## a-In–Ga–Zn–O with cation ratio In:Ga:Zn = 3:2:1, O atom (bonded to 2 In, 1 Ga and 1 Zn; 3.97 Å from the defect) at an O vacancy holding one H (charge +1; as H on metal; the missing O was bonded to 2 In and 1 Ga; nearest metals In at 1.9 Å, In at 2.1 Å, Ga at 2.7 Å, Ga at 3.1 Å and Ga at 3.4 Å)
LAK on r2SCAN geometries results
remark: such values missed their lab check; a learned potential made the glass
quadrupole coupling C_Q of ¹⁷O: -2.78 MHz

## bare Ge(100), with buckled dimers (p(2×2)), C atom (in C4H10N; bonded to 2 H, N and C; one of 2 alike) of the adsorbed product of the step SiH2(NEt2)2 → SiH2(NEt2)* + NEt2*, coverage 0.78 per nm²
PBEsol ΔSCF on r2SCAN+rVV10 geometries results
remark: not checked against measurements; the product may have lower forms
core-level C 1s binding-energy shift (relative to C bonded to 2 H, N and C in gaseous SiH2(NEt2)2): -1.05 eV

## the reaction Al(C2H5)2(EtCp)* → Al(C2H5)(EtCp)* + C2H5* on Al/Ru-terminated RuAl(110)
r2SCAN+rVV10//rev-vdW-DF2 results
remark: the same calculation in rev-vdW-DF2 missed its lab check; an adsorbate's ring lies on the surface, and has nearly left its metal; the slab's lower magnetic state isn't used
activation barrier from the adsorbed reactant: 0.23 eV

## a-In–Ga–Zn–O with cation ratio In:Ga:Zn = 2:1:3, O atom (neighbours Ga at 1.88 Å (which has 4 O), Ga at 1.90 Å (5 O), Zn at 1.96 Å (4 O)), non-defective cell, melt-quench realization 3, spectrum broadened by 1 eV, photon energies calibrated using the experimental ZnO peak
LAK with a full core hole on r2SCAN geometries results
remark: such values missed their lab check; a learned potential made the glass
onset of the O K-edge absorption (where the cross-section reaches 0.25 Mb): 532.15 eV
centroid of the O K-edge absorption (over 528 to 548 eV): 538.79 eV
peak energy of the O K-edge absorption (1st of 2 peaks): 534.5 eV
peak energy of the O K-edge absorption (2nd of 2 peaks): 538.3 eV

## 4H-CSi, K substituting for Si, 4H, Si(k) site, charge state +1, 2 unpaired electrons
PBEsol (partly with r2SCAN force constants) + T-matrix results
remark: not checked against measurements; the defect's scattering is probably a little low; a charged defect's resonance can depend on the cell's size; leaves out scattering by the defect's spin or reorientation; from a small supercell, whose images affect the defect strongly
lowest resonant phonon-scattering frequency (sharp or broad, from the scattering phase shifts): 3.2 THz

## single Co adatom on α-cristobalite SiO2(101) with 4.9 NH2 per nm², not reacted with the substrate
HSE06+D3(BJ)//r2SCAN+rVV10 results
remark: the same calculation in r2SCAN+rVV10 missed its lab check; the surface is metastable, as it has a lower form
binding energy against the free atom (positive if bound): 0.91 eV

## 4-hydroxypent-3-en-2-one (acetylacetone enol) adsorbed on the bare GaP (110) facet, molecular adsorbate, areal density 0.80 nm⁻²
RPBE-D3//r2SCAN+rVV10 results
remark: the same calculation in r2SCAN+rVV10 missed its lab check
adsorption energy (negative if bound): -0.80 eV

## Ia-3 In2O3 with 4.8×10²⁰ Si atoms/cm³ occupying 1.56% of the In positions, ordered neutral dopant array, site with 6 oxygen neighbours, undoped r2SCAN cell, site symmetry -3
DFT (r2SCAN) results
remark: not checked against measurements; another form is close in energy, and other methods may prefer it
mean nearest-neighbor distance of Si: 1.861 Å
displacement of Si from the lattice site: 0.00 Å
mean nearest-neighbor distance of the replaced atom in the undoped host: 2.183 Å
mean linear lattice strain if the cell were freed: -0.175 %
linear lattice strain per dopant density: -3.67 Å³
computed change in the band gap from the dopants' lattice strain alone: 0.030 eV

## Al(CH3)2Cl* → Al(CH3)Cl* + CH3* on F-precovered (11.9 nm⁻²) Al/Rh-terminated RhAl(110), 1.01 nm² surface supercell
harmonic transition-state theory on r2SCAN+rVV10//rev-vdW-DF2 results
remark: the same calculation in rev-vdW-DF2 missed its lab check on clean surfaces' barriers; the layer has a lower arrangement that the search missed; the saddle has no imaginary mode on a rigid slab; the surface itself rearranges; the layer rearranges into a higher form than its reference, and a lower one may exist; may include a further rebuilding of the surface; any barrier to entering the layer is left out; may be too fast, as any rise to the separated fragments isn't counted
log10 of the reaction probability per collision from the gas (300 °C, if the layer doesn't block it): 0.0

## a-HfO2 with F coverage of 6.7 nm⁻², C atom (bonded to 2 H, C and Zn, and to Hf of the surface) of intact adsorbed ZnEt2, areal coverage of 0.84 per square nanometer
PBEsol ΔSCF on r2SCAN+rVV10 geometries results
remark: its lab check passed, but had no case like this; one small patch, and a learned potential made the glass; the surface is metastable, as it has a lower form; a bond of the surface opens
core-level C 1s binding energy (from the vacuum level of the adsorbate-free surface, calibrated to one measured line): 289.63 eV

## TS2 for H3O⁺-promoted hydrolytic cleavage of the Si–O bond of Si(OSiH3)F2–OSiH3, a cluster model of SiO2, in water, 6 further explicit waters, etchant at 1 mol/L, associative path; at this point: H transfer
ωB97M-V/SMD//B3LYP-D4 results
Si-O Wiberg bond order (bond to the leaving group): 0.71
intrinsic atomic orbital charge on the central Si: 1.95 e
intrinsic atomic orbital charge on the leaving O: -1.01 e

## bond-breaking step CH3OH* → CH3O* + H* on oxygen-precovered iridium (111), 9.7 O nm⁻², 1.03 nm² surface supercell
harmonic transition-state theory on r2SCAN+rVV10//rev-vdW-DF2 results
remark: the same calculation in rev-vdW-DF2 missed its lab check on clean surfaces' barriers; the barrier may be too high, as the path starts above the reactants' lowest state; the layer rearranges into a higher form than its reference, and a lower one may exist; the search may have missed a lower arrangement of the layer
log10 of the reaction probability per collision from the gas (300 °C, if the layer doesn't block it): -8.8